## GeSeTe (F-43m, No. 216)
r2SCAN+rVV10 results
magnetic moment per atom: 0.00 Bohr magnetons per atom

## AsF8Sc (P-1, No. 2)
r2SCAN+rVV10 results
magnetic moment per atom: 0.00 Bohr magnetons per atom

## Mn4PdPt3 (I4/mmm)
BEEF-vdW results
magnetic moment per atom: 0.00 Bohr magnetons per atom

## TaOsAs (F-43m)
r2SCAN results
magnetic moment per atom: 0.00 Bohr magnetons per atom

## FeMnSe3Sn (C2/m, No. 12)
r2SCAN+rVV10 results
magnetic moment per atom: 0.00 Bohr magnetons per atom

## Hf2O2Sn (I4/mmm, No. 139)
r2SCAN results
magnetic moment per atom: 0.00 Bohr magnetons per atom

## YNbO4 (yttrium niobate) (P2/c, No. 13)
SCAN results
magnetic moment per atom: 0.00 Bohr magnetons per atom

## BaCoO7P2 (P-1, No. 2)
r2SCAN+U results
magnetic moment per atom: 0.00 Bohr magnetons per atom

## NiTe5Zn3 (Pbam, No. 55)
r2SCAN+rVV10 results
remark: the magnetic order is undecided
magnetic moment per atom: 0.04 Bohr magnetons per atom

## VMn5C2 (P21/m)
r2SCAN results
magnetic moment per atom: 0.00 Bohr magnetons per atom

## C3PY5 (P2_1/m, No. 11)
r2SCAN results
magnetic moment per atom: 0.16 Bohr magnetons per atom

## As2O5V (Cmc2_1, No. 36)
r2SCAN+U results
magnetic moment per atom: 0.00 Bohr magnetons per atom